Simulation summary

CaZr3N4 [P63/mmc, No. 194], Hf(Zr) center (site 2 of 2), 1-in-18 replacement / HSE06 / mean density of states in a window of roughly ±0.4 eV centred on E_F: 0.196 states/eV per atom
Mg2ScSn3, (100) film, about 9 Å thick ({110} on the underlying tetragonal axes) / HISS / WF: 3.93 eV
TiAg4 (100) [I4/m, No. 87], 9.6 Å thick film / SevenNet-l3i5 (machine-learned potential) / γ_surf: 1.26 J m-2
Nb2MoGa2 [P4/mbm] / r2SCAN / V/N: 16.2 Å³/atom
YPt5As [P4/mmm, No. 123] / PBEsol / mean density of states in a window of roughly ±0.4 eV centred on E_F: 0.255 states/eV per atom
MnFe4 [Fmmm, No. 69] / HISS / net spin moment: 2.91 μ_B/atom
Zr2TiSi2 (100) [P4/mbm, No. 127], 13.6 Å thick film / HISS (remark: doubtful: it includes the strain energy of another functional's geometry) / γ_surf: 2.58 J m-2
YWN2 (001) [Pnma, No. 62], 15.6 Å thick film / rev-vdW-DF2 (remark: doubtful: it includes the strain energy of another functional's geometry) / γ_surf: 2.63 J m-2
SrMg2Sn2 (100) [P4/nmm, No. 129], 4.7 Å thick film / PET-OMAD-S (machine-learned potential) / γ_surf: 0.57 J m-2
L21 TiRu2Si / PET-OMAD-S (machine-learned potential) / V/N: 13.1 Å³/atom
ZrCuGe [I4/mmm, No. 139] / PBEsol / formation energy: -0.67 eV/atom
grattarolaite (Fe3PO7) [R3m], F substituting for O (3-fold site), 14.3% F / PBEsol (remark: not the ground state) / total magnetization of the cell: 14 μ_B / highest spin moment of any atom: 3.551 μ_B
Ni10Au2InCo3 [Pmmm, No. 47] / PET-OMat-S (machine-learned potential) / aggregate shear-wave velocity V_S: 2.548 km/s / elastic-constant Debye temperature T_D: 367.7 K
Ge4Sn2STe5 [Cm] / LDA (remark: doubtful: the cells may differ in a second way, such as a distortion that only some of them made, so their differences needn't come from the stated change) / hole effective mass (harmonic mean over directions): 0.405 m_0
In3Ga5P8 [Fmm2, No. 42], Ge(Ga) center (site 1 of 4), 1-in-10 replacement / r2SCAN / unit-cell edge length a: 7.946 angstrom / cell length b: 7.970 angstrom / c lattice constant: 22.58 angstrom / average distance from the impurity site to the 4 nearest atoms: 2.410 angstrom / ΔV/V (per-atom volumes): 0.853 %
YSeF [P21/m], P substituting for Se (site 4 of 4), 1 in 16 / PBEsol (remark: doubtful) / total magnetization of the cell: 0.333 μ_B / highest spin moment of any atom: 0.147 μ_B
HfZr2S6 [P-31m, No. 162] / rev-vdW-DF2 / bulk modulus K: 38 GPa
In7GaP4As4 [Pmm2, No. 25], neutral P(As) center (next to 4 In), relative to the pure elements, supercell of 32 atoms / r2SCAN / ΔE_f: 0.00 eV
orthorhombic ZnSiN2 [Pna21], Nb substituting for Si, 1 in 8 / BEEF-vdW / total magnetization of the cell: 0.999 μ_B / highest spin moment of any atom: 0.687 μ_B
YbNi2Si2 (100) [I4/mmm, No. 139], 3.9 Å thick film / HSE06 / WF: 4.02 eV
MnCu3Al6 (11-20) [P3m1, No. 156], 8.2 Å thick film / r2SCAN / mean density of states in a window of roughly ±0.2 eV centred on E_F: 0.345 states/eV per atom / highest spin moment of any atom: 3.761 μ_B
HfRh6Ga [P4/mmm, No. 123] / r2SCAN / mean density of states in a window of roughly ±0.4 eV centred on E_F: 0.805 states/eV per atom
magnesium boron nitride (Mg3BN3) [P4/mmm], boron-site zinc, 1-in-8 replacement / SOGGA (remark: doubtful) / energy of substitution: 2.60 eV
In6NP5 [Pmm2, No. 25], Ge(In) center (site 4 of 4), 1-in-12 replacement / LDA (remark: doubtful: it includes the strain energy of another functional's geometry) / energy of substitution: 0.59 eV
MgGdAg [P-62m] / PBEsol (remark: not the ground state; without LO-TO splitting) / highest Γ-point phonon frequency: 251 1/cm
La2ZnVO6 (11-20) [R-3, No. 148], 11.1 Å thick film / HSE06 / γ_surf: 0.92 J m-2
Pb2SnTeSe2 [Cm, No. 8] / HSE06 / V/N: 30.8 Å³/atom
Hf2Nb4CN5 [P3m1], neutral Hf vacancy (next to 3 C and 3 N), 48-atom cell / r2SCAN / mean radial displacement of the defect's first coordination shell (positive outward): 0.059 angstrom / largest host-atom relaxation distance: 0.081 angstrom
SC16 gallium(III) arsenide, substitutional Br on the As site, on 1 of 16 sublattice sites / HSE06 (remark: doubtful: it includes the strain energy of another functional's geometry) / energy of substitution: 0.78 eV
FrRb2Ag3Sb2 [R-3m], neutral Fr vacancy, 32-atom cell / HSE06 (remark: doubtful) / total magnetization of the cell: 1 μ_B
Ba2LaRh (101) [P4/nmm, No. 129], 8.0 Å thick film / HSE06 (remark: doubtful: it includes the strain energy of another functional's geometry) / γ_surf: 0.53 J m-2
manganese disulfide [R-3m, No. 166], 2D sheet, 4-layer-thick film / vdW-DF2 / mean density of states in a window of roughly ±0.2 eV centred on E_F: 0.314 states/eV per atom / spin polarisation near the Fermi level: -24.79 % / highest spin moment of any atom: 2.807 μ_B